DFT results

SiC (silicon carbide) [P63mc], substitutional Zr on the Si site at the (5,3) triple Shockley stacking fault on the (0001) plane, 4H polytype, Zhdanov numbers counted towards the Si face, charge 0, relative to its cubic site in the bulk by HSE06 on r2SCAN geometries (VASP) (remark: not checked against measurements) => site energy E_site in cubic (ABC) stacking at a distance of 0.9 Å from the central plane of the fault in the anion-face direction 0.215 eV, segregation energy in a hexagonally stacked layer 1.6 Å from the fault centre towards the cation face 0.241 eV, site energy ΔE in a cubic stacking environment, 4.1 Å from the centre of the planar defect towards the cation-terminated face 0.014 eV
Ge (germanium) [Fd-3m], interstitial He atom at a coherent twin interface on the (111) plane, charge 0, relative to its lowest site in the bulk by PBEsol on rescaled r2SCAN geometries (VASP) (remark: not checked against measurements) => site energy at 0.0 Å from the fault center with 6 Ge neighbors -0.246 eV
GaAs (gallium arsenide) [F-43m], iron at a substitutional gallium site at the extrinsic stacking fault on the (111) plane, charge 0, relative to its site in the bulk by HSE06 on r2SCAN geometries (VASP) (remark: not checked against measurements) => site energy E_site in cubic (ABC) stacking at a distance of 1.2 Å from the central plane of the fault in the anion-face direction -0.011 eV, segregation energy in a hexagonally stacked layer 2.0 Å from the fault centre towards the cation face -0.022 eV, relative energy of the site in a hexagonally stacked layer 4.5 Å from the fault centre towards the anion-terminated face -0.026 eV
Si (silicon) [Fd-3m], hafnium at a substitutional silicon site at the extrinsic stacking fault on the (111) plane, charge 0, relative to its site in the bulk by PBEsol on rescaled r2SCAN geometries (VASP) (remark: not checked against measurements; a lower structure may be missing) => site energy at 1.2 Å from the fault center (cubic stacking) -0.723 eV, segregation energy in a hexagonally stacked layer 2.0 Å from the fault centre -0.018 eV